Calculated properties

evGW0+BSE gives a 2D slab of SbSeCl (space group No. 156) (thickness 1 layer) an exciton binding energy (lowest direct state) of 0.658 eV and an optical gap (lowest bright exciton) of 2.727 eV.

HSE06+BSE gives Cd2V2O7 (space group C2/m) an exciton binding energy (lowest direct state) of 1.405 eV, an optical gap (lowest bright exciton) of 3.347 eV and a BSE refractive index at 589 nm of 2.165.

HSE06+BSE gives CaO₃ (space group No. 41) an exciton binding energy (lowest direct state) of 2.452 eV.

HSE06+BSE gives a 2D slab of ScLiI₄ (space group No. 12) (thickness 1 layer) an exciton binding energy (lowest direct state) of 1.292 eV and an optical gap (lowest bright exciton) of 2.040 eV.

HSE06+BSE predicts that Mg₃CaO₈ (space group No. 148) has an exciton binding energy (lowest direct state) of 2.897 eV and a BSE refractive index at 589 nm of 1.773.

evGW0+BSE gives Ba₂CN₂BrCl (space group No. 1) an exciton binding energy (lowest direct state) of 1.000 eV and a BSE refractive index at 589 nm of 1.878.

HSE06+BSE predicts that a 2D slab of Ga₂S₃ (gallium sesquisulfide) (space group No. 36) (thickness 1 layer) has an exciton binding energy (lowest direct state) of 0.707 eV and an optical gap (lowest bright exciton) of 2.305 eV.

G0W0+BSE predicts that a 2D slab of Pt₂HfS₆ (space group No. 148) (thickness 1 layer) has an exciton binding energy (lowest direct state) of 0.801 eV and an optical gap (lowest bright exciton) of 2.156 eV.

HSE06+BSE gives a 2D slab of GaS₂ (space group No. 2) (thickness 1 layer) an exciton binding energy (lowest direct state) of 1.175 eV.

HSE06+BSE gives H₆SeSBr₂ (space group No. 160) an exciton binding energy (lowest direct state) of 0.758 eV, an optical gap (lowest bright exciton) of 4.857 eV and a BSE refractive index at 589 nm of 2.232.

G0W0+BSE gives BeNa₂GeCl₆ (space group No. 146) an exciton binding energy (lowest direct state) of 1.287 eV, an optical gap (lowest bright exciton) of 5.051 eV and a BSE refractive index at 589 nm of 1.825.

HSE06+BSE predicts that Mg₃CaF₈ (space group No. 71) (remark: doubtful: differences from other cells or methods may come from unequal k-meshes, smearings or other settings) has an exciton binding energy (lowest direct state) of 1.738 eV and an optical gap (lowest bright exciton) of 7.655 eV.

HSE06+BSE gives the (010) face of ZnBeSe₂ (space group No. 26) (6.6 Å thick layer) an exciton binding energy (lowest direct state) of 0.711 eV and an optical gap (lowest bright exciton) of 2.802 eV.

HSE06+BSE gives Sr2P2O7 (space group C2/m) an exciton binding energy (lowest direct state) of 0.957 eV, an optical gap (lowest bright exciton) of 5.977 eV and a BSE refractive index at 589 nm of 1.711.

G0W0+BSE gives tetragonal strontium hafnate an exciton binding energy (lowest direct state) of 0.628 eV and a BSE refractive index at 589 nm of 1.983.

HSE06+BSE predicts that Be4SeO7 (space group R3) has an exciton binding energy (lowest direct state) of 1.276 eV, an optical gap (lowest bright exciton) of 3.472 eV and a BSE refractive index at 589 nm of 2.082.